PBE run on InAl2P2As [Imm2], (100) face, film thickness 6.0 Å finished: computed band gap = 0.50 eV
PBE run on IrPt2 [Immm], (001) face, film thickness 8.3 Å finished: surface energy = 1.94 J/m2
PBE run on Mg3Cd3Zn6Se8S4 [Cm] finished: hole mass (harmonic mean over directions) = 0.410 m_e
EAM (force field) run on W3Ni [Pm-3m], (111) face, film thickness 8.9 Å finished: surface energy = 2.08 J/m2